Calculations on cyclo[CH(SiH)CHCHCHCH]* on Co/Si-terminated CoSi(100) with rev-vdW-DF2 yield a Si-C bond length within the adsorbate of 1.92 Å and a longest C-C bond length within the adsorbate of 1.55 Å.